Calculated properties

NH adsorbate on the clean (111) surface of copper, associative (non-dissociative) adsorption at 1.14 nm⁻² | RPBE | shortest bond from adsorbate N to surface Cu 1.92 Å